DFT results

formula  space group  method  lattice constant a [Å]  lattice constant b [Å]  lattice constant c [Å]  density [g/cm³]  mean distance to the nearest neighbour [Å]  β of the conventional cell [°]  measured
Se  C2/c, No. 15  rev-vdW-DF2  13.96  10.57  8.710  4.441  2.381  113.2  Se (α, blue, hexagonal, P3121): density = 4.79 g/cm³ (293 K)
In3Ga3PSb5  Pm, No. 6  r2SCAN meta-GGA  7.634  4.409  10.81  5.445  2.627  90.08  -